Calculated properties

The etch step (*O)SiF3 + H2O(g) → *OH + SiF3(OH)(g) (H2O breaking the last Si-O back bond; once the site has reacted with 2 HF) on amorphous SiO2 with 4.1 F per nm² (at the Si that starts bonded to F at 1.56, F at 1.57, F at 1.57 and O at 1.60 Å, whose 1.60 Å bond breaks, 1.45 nm² cell) was studied in HSE06-D3(BJ)//r2SCAN+rVV10 with a CCSD(T) cluster correction (remark: not checked against measurements; one patch of a glass that a learned potential made; one site of one small amorphous model; the surface is metastable, as it has a lower form), where its binding energy of the reactant to the surface (negative if bound) equals -0.55 eV, its reaction energy from separated reactants to separated products equals 0.38 eV, its energy of reaction from infinitely separated reactants to surface-bound products prior to desorption equals -0.21 eV and its desorption energy of the gas-phase product equals 0.58 eV.
Within r2SCAN+rVV10, the reaction TiCl4 → TiCl3* + Cl* (dissociative adsorption) on InAs(110) clean surface (1.57 nm² surface cell) (remark: not checked against measurements) is found to have a binding energy before reaction (negative if bound) of -1.04 eV and a reaction energy ΔE, separated reactants → product of -1.08 eV.
The etch step (*Si)2(*SiCl)CCl + Cl(g) → (*Si)(*SiCl)CCl2 + *Si• (Cl• breaking the C-Si back bond, from the C side; C in place of the reacting Si atom) on Si(100)-(2×1) passivated with one Cl per dimer atom (two per dimer) (1.18 nm² surface cell) was studied in rev-vdW-DF2//r2SCAN+rVV10 (remark: not checked against measurements; without the halogen atom's spin-orbit coupling), where its initial-state adsorption energy E_ads (negative values indicate binding) equals -0.48 eV.
The reaction N-H* + Si3H8 → N-SiH2(SiH3)* + SiH4 (first ligand exchange) on β-Si3N4(0001) with 6.0 NH2 and 6.0 NH per nm² (1.50 nm² cell) was studied in HSE06-D3(BJ)//r2SCAN+rVV10 with a ωB97M-V cluster correction (remark: not checked against measurements), where its initial-state adsorption energy ΔE_ads (negative if energetically favourable) equals -0.58 eV, its reaction energy from separated reactants to separated products equals -0.85 eV, its net energy change for adsorption plus surface reaction, starting from separated reactants and excluding product desorption equals -1.12 eV and its desorption energy of the gas-phase product equals 0.28 eV.
The reaction O-H* + AlMe3 → O-AlMe2* + CH4 (first ligand exchange) on Ge(100)-(2×1) with each dimer carrying OH on one atom and H on the other, OH always on the same side of the row (1.28 nm² surface cell) was studied in rev-vdW-DF2//r2SCAN+rVV10 (remark: not checked against measurements), where its binding energy before reaction (negative if bound) equals -1.33 eV, its reaction energy from separated reactants to separated products equals -2.35 eV, its reaction energy from separated reactants to separated products, best site found equals -2.42 eV, its E_rxn with the gaseous product still adsorbed, relative to the separated reactants equals -2.51 eV and its desorption energy of the gaseous product equals 0.16 eV.
Within r2SCAN+rVV10, the reaction Si-H* + ZrCp(NMe2)3 → Si-Zr(C5H5)(NMe2)2* + HNMe2 (ligand exchange on a hydrogen-ended surface) on Si0.5Ge0.5 (100) (2x1, H termination, 1 H/dimer atom) (1.22 nm² surface cell) (remark: not checked against measurements; one random arrangement of the alloy) is found to have a binding energy before reaction (negative if bound) of -0.67 eV, a reaction energy from separated reactants to separated products of -0.28 eV, an E_rxn with the gaseous product still adsorbed, relative to the separated reactants of -0.72 eV and a desorption energy of the gaseous product of 0.44 eV.
Within rev-vdW-DF2//r2SCAN+rVV10, the ligand transfer Cl* + Htfac → tfac* + HCl (tfac = trifluoroacetylacetonate), which hands tfac to a top Hf atom (originally bonded to 4 O and 3 Cl) on chlorinated (-111) facet of m-HfO2 carrying 9.2 Cl per square nanometre (1.31 nm² surface cell) (remark: not checked against measurements; includes the strain of a crowded layer) is found to have an initial-state adsorption energy E_ads (negative values indicate binding) of -0.46 eV.
The ligand transfer F* + TiCl4 → Cl* + TiFCl3, which hands Cl to a top Al atom (originally bonded to 2 O and 2 F; already with 1 Cl in place of as many F) on fluorinated α-Al2O3(0001), with 10.2 F per nm² (1.37 nm² cell) was studied in ωB97M-V//r2SCAN+rVV10 (remark: not checked against measurements; the starting surface has a lower form), where its initial-state adsorption energy E_ads (negative values indicate binding) equals -0.83 eV and its reaction energy from the separated reactants to the separated products equals 0.99 eV.